DFT results

OH-terminated amorphous InGaZnO₄ (6.9 OH nm⁻²), Cl atom (bonded to Ti, and to In of the surface) of intact adsorbed TiCl4, adsorption density 0.86 nm⁻²
functional: HSE06 ΔSCF on r2SCAN+rVV10 geometries
remark: its lab check passed, but had no case like this; one small patch, and a learned potential made the glass; the surface is metastable, as it has a lower form; a bond of the surface opens
Cl 2p3/2 core ionization energy (relative to the vacuum level of the surface with no adsorbate, calibrated using one experimental peak): 204.03 eV

hydroxylated (1̄11) face of monoclinic-phase HfO₂ bearing 2.3 terminal and 2.3 bridging OH groups per square nanometer, Cl atom (bonded to B, and to Hf of the surface; one of 2 alike) of intact adsorbed BCl3, adsorption density 0.76 nm⁻²
functional: HSE06 ΔSCF on r2SCAN+rVV10 geometries
remark: its lab check passed, but had no case like this; a bond of the surface opens
Cl 2p3/2 core ionization energy (relative to the vacuum level of the surface with no adsorbate, calibrated using one experimental peak): 204.13 eV

OH-terminated amorphous Al₂O₃ (7.2 OH nm⁻²), Cl atom (bonded to Al; accepting 2 H bonds from O) of intact adsorbed AlMe2Cl, adsorption density 0.90 nm⁻²
functional: HSE06 ΔSCF on r2SCAN+rVV10 geometries
remark: its lab check passed, but had no case like this; one small patch, and a learned potential made the glass; the surface is metastable, as it has a lower form; a bond of the surface opens
Cl 2p3/2 core ionization energy (relative to the vacuum level of the surface with no adsorbate, calibrated using one experimental peak): 203.93 eV

adsorbate-free Cu (111) facet, Cl atom (in Cl5Si2; bonded to Si, and to Cu of the surface) of reacted Si2Cl6 (split into Cl5Si2 (on Cu) and Cl (on Cu)), adsorption density 1.14 nm⁻²
functional: r2SCAN ΔSCF on r2SCAN+rVV10 geometries
remark: its lab check passed, but had no case like this; other products may be lower
Cl 2p3/2 binding energy (referenced to the Fermi level, calibrated to one measured line): 199.68 eV

unpassivated silicon (100) in the p(2×2) tilted-dimer structure, Cl atom (in CH3AlCl; bonded to Al) of reacted AlMe2Cl (split into CH3AlCl (on Si) and CH3 (on Si)), adsorption density 0.85 nm⁻²
functional: PBEsol ΔSCF on r2SCAN+rVV10 geometries
remark: its lab check passed, but had no case like this; other products may be lower
Cl 2p3/2 core ionization energy (relative to the vacuum level of the surface with no adsorbate, calibrated using one experimental peak): 203.37 eV

(110) surface of molybdenum with a 2×1 superstructure of oxygen in threefold hollows at half-monolayer coverage, Cl atom (bonded to 3 Mo of the surface) of reacted SiMe3Cl (split into C3H9Si (on O) and Cl (on Mo)), adsorption density 0.89 nm⁻²
functional: RPBE ΔSCF on r2SCAN+rVV10 geometries
remark: its lab check passed, but had no case like this; other products may be lower
Cl 2p3/2 binding energy (referenced to the Fermi level, calibrated to one measured line): 199.00 eV

hydroxylated α-cristobalite SiO₂(101) (single silanols, 4.9 OH/nm²), Cl atom (bonded to Nb; Cl-Nb 2.36 Å; one of 4 alike) of intact adsorbed NbCl5, adsorption density 0.61 nm⁻²
functional: HSE06 ΔSCF on r2SCAN+rVV10 geometries
remark: its lab check passed, but had no case like this
Cl 2p3/2 core ionization energy (relative to the vacuum level of the surface with no adsorbate, calibrated using one experimental peak): 204.71 eV

adsorbate-free Co (0001) facet, Cl atom (bonded to 3 Co of the surface; one of 2 alike) of reacted MoOCl4 (split into Cl2MoO (on Co) and 2 × Cl (on Co)), adsorption density 1.19 nm⁻²
functional: RPBE ΔSCF on r2SCAN+rVV10 geometries
remark: its lab check passed, but had no case like this; other products may be lower
Cl 2p3/2 binding energy (referenced to the Fermi level, calibrated to one measured line): 198.60 eV

amorphous Si3N4 with 4.3 NH2 and 4.3 NH per nm², Cl atom (bonded to Si) of intact adsorbed SiH2Cl2, coverage 0.86 per nm²
functional: PBEsol ΔSCF on r2SCAN+rVV10 geometries
remark: its lab check passed, but had no case like this; one small patch, and a learned potential made the glass; the surface is metastable, as it has a lower form
Cl 2p3/2 core ionization energy (relative to the vacuum level of the surface with no adsorbate, calibrated using one experimental peak): 203.73 eV

(0001) face of ruthenium with 25% of its hcp hollows filled by oxygen in a 2×2 superstructure, Cl atom (bonded to 3 Ru of the surface) of reacted SnCl4 (split into Cl3Sn (on O and Ru) and Cl (on Ru)), adsorption density 0.99 nm⁻²
functional: PBEsol ΔSCF on r2SCAN+rVV10 geometries
remark: its lab check passed, but had no case like this; other products may be lower
Cl 2p3/2 binding energy (referenced to the Fermi level, calibrated to one measured line): 198.61 eV

adsorbate-free W (110) facet, Cl atom (in C10H9ClHf; bonded to Hf, and to 2 W of the surface) of reacted HfCp2Cl2 (split into C10H9ClHf (on W), H (on W) and Cl (on W)), adsorption density 0.88 nm⁻²
functional: RPBE ΔSCF on r2SCAN+rVV10 geometries
remark: its lab check passed, but had no case like this; other products may be lower
Cl 2p3/2 binding energy (referenced to the Fermi level, calibrated to one measured line): 199.45 eV

clean TiN(100), Cl atom (bonded to Zr, and to Ti of the surface; one of 4 alike) of intact adsorbed ZrCl4, adsorption density 0.86 nm⁻²
functional: r2SCAN ΔSCF on r2SCAN+rVV10 geometries
remark: its lab check passed, but had no case like this
Cl 2p3/2 binding energy (referenced to the Fermi level, calibrated to one measured line): 199.47 eV

adsorbate-free Ir (111) facet, Cl atom (in Cl3OW; bonded to W, and to Ir of the surface; Cl-W 2.48 Å, Cl-surface Ir 2.43 Å) of reacted WOCl4 (split into Cl3OW (on Ir) and Cl (on Ir)), adsorption density 0.98 nm⁻²
functional: r2SCAN ΔSCF on r2SCAN+rVV10 geometries
remark: its lab check passed, but had no case like this; other products may be lower
Cl 2p3/2 binding energy (referenced to the Fermi level, calibrated to one measured line): 198.43 eV

bare Pnma-NiSi(010) (shortest cell edge along b), Cl atom (bonded to Si, and to Ni of the surface) of intact adsorbed SiH3Cl, adsorption density 0.89 nm⁻²
functional: PBEsol ΔSCF on r2SCAN+rVV10 geometries
remark: its lab check passed, but had no case like this; the thin slab distorts; the surface is metastable, as it has a lower form; partly dissociated, with a bond stretched by over 18%; at best metastable, as a reacted form is lower
Cl 2p3/2 binding energy (referenced to the Fermi level, calibrated to one measured line): 198.19 eV

clean RuAl(110), Cl atom (in Cl3Hf; bonded to Hf; Cl-Hf 2.38 Å) of reacted HfCl4 (split into Cl3Hf (on Al and Ru) and Cl (on Al and Ru)), adsorption density 1.00 nm⁻²
functional: r2SCAN ΔSCF on r2SCAN+rVV10 geometries
remark: its lab check passed, but had no case like this; other products may be lower
Cl 2p3/2 binding energy (referenced to the Fermi level, calibrated to one measured line): 198.61 eV

clean Si-Co-Si trilayer-terminated CoSi₂(111), Cl atom (bonded to Al, and to Si of the surface) of intact adsorbed AlMe2Cl, adsorption density 0.91 nm⁻²
functional: PBEsol ΔSCF on r2SCAN+rVV10 geometries
remark: its lab check passed, but had no case like this; at best metastable, as a reacted form is lower
Cl 2p3/2 binding energy (referenced to the Fermi level, calibrated to one measured line): 198.91 eV